Calculated properties

When Ti in an interstitial position in zinc-blende BAs (charge state +1, 3 unpaired electrons, free-carrier scattering neglected, defect concentration 1 × 10²⁰ cm⁻³, T = 300 K, RTA) is calculated with PBEsol (partly with r2SCAN force constants) + T-matrix and Boltzmann transport (remark: the same calculation in r2SCAN missed its lab check on dopants that give free carriers; leaves out scattering by the defect's spin or reorientation), the frequency at which the cumulative κL reaches 50% of its total is 2.0 THz and the phonon MFP at 50% thermal conductivity accumulation is 780 nm.